{"compound": "Sr3PtAl3Ge2", "space_group": "No. 189", "method": "DFT-r2SCAN", "interband ε2 (3 eV)": 12, "interband ε2 (5 eV)": 5.9}
{"compound": "BaRh2SnGe", "space_group": "No. 107", "method": "DFT-r2SCAN", "interband ε2 (3 eV)": 11, "interband ε2 (5 eV)": 5.6}
{"compound": "Ti6NiAl2", "space_group": "No. 189", "method": "DFT-r2SCAN", "interband ε2 (0.5 eV)": 41, "interband ε2 (0.75 eV)": 28, "interband ε2 (1 eV)": 26, "interband ε2 (1.25 eV)": 30, "interband ε2 (1.5 eV)": 27, "interband ε2 (2 eV)": 20}
{"compound": "SrYPt2Ga2", "space_group": "No. 164", "method": "DFT-r2SCAN", "interband ε2 (0.5 eV)": 47, "interband ε2 (0.75 eV)": 28, "interband ε2 (1 eV)": 21, "interband ε2 (1.25 eV)": 20, "interband ε2 (1.5 eV)": 17, "interband ε2 (2 eV)": 9.6}
{"compound": "Mg2IrAu", "space_group": "No. 225", "method": "DFT-r2SCAN", "interband ε2 (0.5 eV)": 50, "interband ε2 (0.75 eV)": 45, "interband ε2 (1 eV)": 27, "interband ε2 (1.25 eV)": 21, "interband ε2 (1.5 eV)": 18, "interband ε2 (2 eV)": 13}
{"compound": "Pr2MoC2", "space_group": "No. 136", "method": "DFT-r2SCAN", "interband ε2 (3 eV)": 14, "interband ε2 (5 eV)": 9.9}
{"compound": "Mg2ZrRh4Ge", "space_group": "No. 123", "method": "DFT-r2SCAN", "interband ε2 (0.5 eV)": 37, "interband ε2 (0.75 eV)": 31, "interband ε2 (1 eV)": 28, "interband ε2 (1.25 eV)": 24, "interband ε2 (1.5 eV)": 24, "interband ε2 (2 eV)": 24}
{"compound": "Sr2AuGe2Si", "space_group": "Fmmm", "method": "DFT-r2SCAN", "interband ε2 (0.5 eV)": 17, "interband ε2 (0.75 eV)": 31, "interband ε2 (1 eV)": 18, "interband ε2 (1.25 eV)": 14, "interband ε2 (1.5 eV)": 11, "interband ε2 (2 eV)": 16}
{"compound": "Zr2Rh5ZnB2", "space_group": "No. 127", "method": "DFT-r2SCAN", "interband ε2 (0.5 eV)": 43, "interband ε2 (0.75 eV)": 39, "interband ε2 (1 eV)": 36, "interband ε2 (1.25 eV)": 36, "interband ε2 (1.5 eV)": 33, "interband ε2 (2 eV)": 23}
{"compound": "Mg2ZrIn", "space_group": "No. 123", "method": "DFT-r2SCAN", "interband ε2 (3 eV)": 11, "interband ε2 (5 eV)": 13}
{"compound": "CsCl-type TmCd", "method": "DFT-r2SCAN", "interband ε2 (3 eV)": 11, "interband ε2 (5 eV)": 4.2}
{"compound": "LaCu10In", "space_group": "No. 47", "method": "DFT-r2SCAN", "interband ε2 (0.5 eV)": 99, "interband ε2 (0.75 eV)": 76, "interband ε2 (1 eV)": 55, "interband ε2 (1.25 eV)": 34, "interband ε2 (1.5 eV)": 23, "interband ε2 (2 eV)": 14}
{"compound": "Sr2HfPt4Ga3", "space_group": "No. 115", "method": "DFT-r2SCAN", "interband ε2 (3 eV)": 9.3, "interband ε2 (5 eV)": 6.8}
{"compound": "SrAg4Al4", "space_group": "No. 87", "method": "DFT-r2SCAN", "interband ε2 (3 eV)": 13, "interband ε2 (5 eV)": 3.6}
{"compound": "Ca2ZnSn", "space_group": "No. 11", "method": "DFT-r2SCAN", "interband ε2 (0.5 eV)": 5.5, "interband ε2 (0.75 eV)": 15, "interband ε2 (1 eV)": 26, "interband ε2 (1.25 eV)": 36, "interband ε2 (1.5 eV)": 29, "interband ε2 (2 eV)": 20}
{"compound": "InSb3", "space_group": "No. 63", "method": "r2SCAN+rVV10", "interband ε2 (0.5 eV)": 55, "interband ε2 (0.75 eV)": 36, "interband ε2 (1 eV)": 35, "interband ε2 (1.25 eV)": 38, "interband ε2 (1.5 eV)": 45, "interband ε2 (2 eV)": 33}